First-principles data

Within the Bethe-Salpeter equation (on r2SCAN's bands, from G0W0's gap), with any spin-orbit correction, BaNNbO₂ in P4mm, #99 (gap: G0W0) is found to have a lowest bright exciton energy (incl. any SOC shift) of 3.46 eV.
GaSSi in R3̄m, #166 was studied in r2SCAN+D4, where its shear elastic modulus equals 27 GPa and its elastic modulus equals 67 GPa.